DFT results

Ba₃SeTe₂ in No. 164 by r²SCAN+rVV10 → gap slope with pressure -56.5 meV/GPa, calculated gap slope with log volume 1.97 eV, calculated least direct gap slope with log volume 2.05 eV, hydrostatic bulk modulus 34.8 GPa
B₂K₂S₅ in No. 62 by r²SCAN+rVV10 → electrons per atom (filled shells, K 3p) 6.0, band centre from the valence band top (filled shells, K 3p) -12.76 eV, electrons per atom (filled shells, B 2p) 2.3, electrons per atom (filled shells, S 3p) 4.5, band centre from the valence band top (filled shells, S 3p) -2.49 eV
Ga₄Ir₅Mn in No. 123 by DFT (r2SCAN) → formation energy -0.46 eV/atom
GaPd₂Y in No. 62 by DFT (r2SCAN) → absorption of a small sphere in water (400 to 700 nm) 18 μm²/μm³, absorption of a small sphere in water (700 to 1350 nm) 5.6 μm²/μm³